DFT results

With transition-state theory on RPBE with r²SCAN+rVV10's prefactor, we obtain for a single Pd atom adsorbed at the B step edge (triangular microfacet) of Ag(111) (remark: the same calculation in r2SCAN+rVV10 missed its lab check on barriers) a hopping rate per path for step descent at 25 °C of 470 s⁻¹, a hopping rate per path for step descent at 100 °C of 37000 s⁻¹, a hopping rate per path for step descent at 250 °C of 5.5e+06 s⁻¹ and a hopping rate per path for step descent at 400 °C of 8.6e+07 s⁻¹.
With r²SCAN + T-matrix and Boltzmann transport, we obtain for interstitial Mg in AlSb [F-43m] (charge +2, no free-carrier scattering) (remark: this method missed its lab check on dopants that give free carriers; the defect's scattering is probably a little low) a phononic thermal conductivity at 300 K with 1 × 10¹⁷ defects per cubic centimeter of 62.7 W/(m·K), a lattice thermal conductivity at 300 K for a defect concentration of 1 × 10¹⁸ cm⁻³ of 62.0 W/(m·K), a κL at 300 K with 1 × 10¹⁹ defects/cm³ of 56.5 W/(m·K), a lattice thermal conductivity at 300 K for a defect concentration of 1 × 10²⁰ cm⁻³ of 36.8 W/(m·K) and a κL at 300 K with 1 × 10²¹ defects/cm³ of 16.6 W/(m·K).
Calculations on HCO adsorbed on a (211) rhodium surface already carrying 1.7 acetylacetonate groups per square nanometer (1.78 nm² cell, acac: acetylacetonate) with RPBE//rev-vdW-DF2 (remark: the same calculation in rev-vdW-DF2 missed its lab check on clean surfaces; the clean surface's cell may differ in width) yield a ΔE_ads relative to the clean surface (positive = weaker adsorption) of -0.33 eV.
With HSE06, we obtain for S on O's site in HfZrO4 [Pc] (polar orthorhombic phase, Hf and Zr in alternate (001) planes, charge +1, spin 1/2, on the O site with 2 Hf and 1 Zr at a mean 2.11 Å, about C1 symmetry, nucleus: O with 2 Hf at 2.05 to 2.26 Å and 1 Zr at 2.17 Å, 2.74 Å from the atom with the most spin) (remark: this charge is never the stable one) an isotropic part of the ¹⁷O hyperfine tensor of -28.6 MHz, an electron–nuclear dipolar coupling constant T for ¹⁷O (A∥ = A_iso + 2T) of -17.7 MHz, a ¹⁷O quadrupolar coupling constant CQ of 2.09 MHz, an EFG asymmetry (Vxx − Vyy)/Vzz of 0.79, an integrated spin magnetization in the atom's Voronoi volume of 0.109 electrons and a s-projected spin magnetization within the atom's PAW sphere of 0.004 electrons.
With HSE06 on r²SCAN geometries, we obtain for a Zn atom (neighbours O at 1.89, 1.90 and 1.99 Å; nearest metal Ga at 3.02 Å; 4.55 Å from the defect) at an O vacancy with one H 2.1 Å away (charge 0; as H on metal; the missing O was bonded to 1 Ga and 3 Zn; the metals nearest to the vacant site are Ga at 1.7 Å, Zn at 2.1 Å, Zn at 2.4 Å, Zn at 2.4 Å and Zn at 3.3 Å) in amorphous gallium zinc oxide with an atomic Ga:Zn ratio of 1:2 (remark: a learned potential made the glass; it may ionize in a larger cell; this form is never the stable one in HSE06) a s-projected atomic spin population (PAW sphere) of 0.006 electrons, an atomic p spin population (PAW sphere) of 0.002 electrons and a d-orbital spin population in the atom's PAW sphere of 0.000 electrons.
Calculations on P at the Si position complexed with P at the Si position in alpha-quartz SiO2 (spin state with total moment 1 μB for defect charge -1 and 0 μB for defect charge -2, metastable form of the defect at charge -1) with HISS (remark: one charge is never the lowest (negative U)) yield a configuration coordinate displacement ΔQ for the -1/-2 transition of 9.29 amu^½ Å and a maximum ionic displacement between the -1 and -2 charge states of 0.95 Å.
With HSE06, we obtain for Cu at the Ga position complexed with Ga on the As site in zincblende GaAs [F-43m, No. 216] (charge-state-specific ground-state geometry) (remark: the spin is unsure) an ε(1-/0) − Ev of 0.48 eV, a shift per unit pressure of the (0/-1) defect level measured from the valence band edge, ET − EV of -25 meV/GPa and a linear pressure coefficient of E_CBM − ε(0/-1) of 142 meV/GPa.
With TASK on r²SCAN geometries, we obtain for α-Ga2O3 (R-3c) with Zr on 3.12% of the Ga sites (1.3×10²¹ cm⁻³) (periodic array of neutral dopants, at the undoped r2SCAN lattice, no spin-orbit coupling) (remark: the same calculation in HSE06 missed its lab check) a Fermi energy EF above the valence-band maximum (VBM) of 5.838 eV, an optical (conductivity) effective mass of electrons of 0.500 m₀ and an ωp (unscreened) of 1.89 eV.
With r²SCAN-D4/SMD//B3LYP-D4, we obtain for the silicon nitride wet-etch step in which H2O cleaves the Si-N bond of the model cluster SiF3-NHSiH3 in aqueous solution (microsolvated by 6 additional waters, in pure water, associative channel, not the lowest located) (remark: this method missed its lab check; rough, as a constrained structure stands in for a saddle; ωB97M-V's Si-N barriers are far below those from measured etch rates) a ΔG‡ at 25 °C (maximum rise in G from the reactants or any prior minimum) of 24.4 kJ mol⁻¹.
Calculations on the bimolecular gas-phase abstraction step O + Sn(CH3)4 → Sn(CH2)(CH3)3 + OH with ωB97M-V//ωB97X-D3(BJ) yield an enthalpy change from reactants to products at 298 K of 0.0 kJ mol⁻¹, a Gibbs free energy of reaction at 100 °C and 1 bar of -21.2 kJ mol⁻¹, a Gibbs free energy of reaction at 200 °C and 1 bar of -26.9 kJ mol⁻¹, a Gibbs free energy of reaction at 300 °C and 1 bar of -32.8 kJ mol⁻¹ and a Gibbs free energy of reaction at 400 °C and 1 bar of -38.6 kJ mol⁻¹.
Calculations on TaCl5/Al(111), clean surface (not dissociated, surface concentration 0.91E14 cm-2) with r²SCAN+rVV10 yield a minimum Ta-Al distance between adsorbate Ta and surface Al of 2.74 Å, a minimum Cl-Al distance between adsorbate Cl and surface Al of 2.32 Å and a largest adsorption-induced change in Ta-Cl bond length of 0.232 Å.
With HSE06-D3(BJ)//r²SCAN+rVV10, we obtain for the etch step HCl(g) → Cl (on 1 In) + H (on 1 As) (HCl splitting its H-Cl bond, starting over In and As) on (110) face of InAs with no preadsorbed species (1.57 nm² surface cell) (remark: not checked against measurements) an activation energy from the adsorbed state of 0.03 eV, a saddle-point energy relative to the separated-reactant asymptote of -0.54 eV and a reverse activation energy of 0.51 eV.
With r²SCAN ΔSCF on r²SCAN+rVV10 geometries, we obtain for an O atom (bonded to O, and to 2 Hf of the surface) of intact adsorbed O3 on bare monoclinic HfO2(001) (coverage 0.95 per nm²) (remark: not checked against measurements; the surface is metastable, as it has a lower form; at best metastable, as a reacted form is lower; a bond of the surface opens; less sure, as electrons probably drifted into a level that the hole pulls down) a BE(O 1s) − BE(O 1s, O bonded to O in O3 gas) of -4.28 eV and a ΔBE_final-state(O 1s) relative to O bonded to O in O3(g) of -3.02 eV.
Calculations on a single Co adatom on monolayer WS2 under 3% of biaxial tension with r²SCAN+rVV10 yield a nearest S neighbor distance in the transition-state geometry of the most favorable hop of 2.05 Å, a height above the topmost atom of the clean surface at the saddle point of the lowest-barrier hop of 0.99 Å, an atoms-in-molecules (AIM) charge at the saddle point of the minimum-barrier hop of 0.53 e and an abs(μ_spin) on the adatom (Hirshfeld, easiest-hop saddle) of 1.31 μB.
Calculations on the recoil ejection of Cl from the surface of HCl/Si(100) at a coverage of 6.8 HCl per nm² (starting from the clean p(2×2) buckled-dimer surface) (primary knock-on atom Cl in the topmost position, 1 Cl–Si bond to the slab, directed along the normal toward vacuum, 1.18 nm² cell, 0 K) with r²SCAN+rVV10 on r²SCAN geometries (remark: the same calculation in r2SCAN missed its lab check on differences between elements' cohesive energies) yield an energy cost of removing a neutral chlorine atom with all atomic positions fixed of 4.53 eV.
Calculations on an F atom (bonded to C; one of 2 alike) of intact adsorbed CF3 on clean (100)-oriented TiN surface (0.86 nm⁻² coverage) with RPBE ΔSCF on r²SCAN+rVV10 geometries (remark: not checked against measurements; the hole is probably overscreened in this small cell) yield a BE(F 1s) + Φ(adsorbate-free surface) − BE(F 1s, F bonded to H in HF gas) of -4.30 eV.
Calculations on an ordered monolayer of the thiol C4H10S (R-SH → RS* + ½ H2, R = butyl) on unfunctionalized ZrN(100) (surface density 4.77 molecules per nm², 1 in each cell) with optB88-vdW on rev-vdW-DF2 geometries (remark: this kind of calculation missed its lab check; such changes were mostly too negative; noisy by about 0.05 eV) yield a work function difference (coated minus uncoated) of 0.94 eV.
With rev-vdW-DF2 with HSE06 band edges, we obtain for Pd on Mg's site in MgZn7Se8 [F-43m] (an ordered alloy, with the pure elements as reservoirs) (remark: not checked against measurements) a midgap formation energy of 3.59 eV and a preferred defect charge q with the electron chemical potential at mid-gap of 0.00 e.
With ωB97M-V/SMD//B3LYP-D4, we obtain for the silicon nitride wet-etch step in which water, aided by NH3, cleaves the Si-N bond of the model cluster Si(NH2)F2-N(SiH3)2 in aqueous solution (explicit solvation by 3 further H2O, 1 mol dm⁻³ etchant, by an associative mechanism) (remark: this method missed its lab check; in ωB97M-V/SMD it lies below a neighboring minimum, so is no barrier from that side) a Gibbs free energy of TS2 (2 H transfers) relative to the separated reactants at 25 °C of 21.9 kJ mol⁻¹ and a ΔG‡ of TS5 measured from the separated reactants (H-transfer step, 25 °C) of -21.7 kJ mol⁻¹.
With r²SCAN+rVV10//rev-vdW-DF2, we obtain for the splitting of surface-bound SiH2Cl2 into adsorbed SiH2Cl and one chlorine adatom on the silicon-terminated (10-12) face of TaSi2 precovered with 6.5 iodine atoms per square nanometer (surface cell area 1.53 nm²) (remark: not checked against measurements; the surface itself rearranges; an adsorbed state may be short-lived; it may split as it lands; the search may have missed a lower arrangement of the layer) a surface reaction energy ΔE, each adsorbate in its own cell of 1.38 eV.
Calculations on Cr at the In position in ordered In0.25Al0.75As [P-43m, No. 215] (ordered phase of the alloy) with DD-RSH-CAM (remark: this method missed its lab check on levels) yield a 0–0 transition energy for electron capture starting from charge state 0 of 1.56 eV, a Franck–Condon shift for electron capture at charge 0 of 0.21 eV, a mean phonon energy ħω for electron capture at q = 0 of 31 meV, a Huang–Rhys factor S (lower bound, electron capture, q = 0) of 6.7, a classical NMP barrier (e⁻ capture, initial charge state 0) of 2.23 eV and a photoluminescence peak energy for radiative recombination of a conduction-band electron with the defect in charge state 0 of 1.35 eV.
Calculations on B on the N site complexed with Si at the B position in h-BN (at the measured lattice, charge 0, spin 1/2, about Cs symmetry, nucleus: Si with 2 N at 1.66 Å and 1 B at 1.76 Å, part of the defect, 1.76 Å from the atom with the most spin) with DD-PBE0 on HSE06 geometries (remark: the isotropic part lacks core polarization) yield a ²⁹Si isotropic hf coupling (Axx + Ayy + Azz)/3 of -10.5 MHz and an A_dip(²⁹Si) (A∥ = A_iso + 2A_dip) of -19.4 MHz.
With r²SCAN on HSE06 geometries, we obtain for Pd on Si's site in zinc-blende SiGe [F-43m] (an ordered alloy, charge -1, spin 1/2, about C1 symmetry, nucleus: Ge with 3 Si at 2.36 to 2.40 Å and 1 Pd at 2.39 Å, 2.39 Å from the atom with the most spin) (remark: not the lowest state that a search found; the ground state is unsure; sensitive to the k-mesh) an integrated spin magnetization in the atom's Voronoi volume of 0.090 electrons.
Calculations on Y at the La position in hexagonal La2O3 [P-3m1, No. 164] (charge +1, spin 1/2, about C1 symmetry, nucleus: O with 1 Y at 2.26 Å and 3 La at 2.38 to 2.49 Å, 3.01 Å from the atom with the most spin) with HSE06 yield an isotropic part of the ¹⁷O hyperfine tensor of -3.93 MHz, an electron–nuclear dipolar coupling constant T for ¹⁷O (A∥ = A_iso + 2T) of -5.65 MHz, a ¹⁷O quadrupolar coupling constant CQ of -1.01 MHz, an EFG asymmetry (Vxx − Vyy)/Vzz of 0.16, an integrated spin magnetization in the atom's Voronoi volume of 0.030 electrons and a s-projected spin magnetization within the atom's PAW sphere of 0.001 electrons.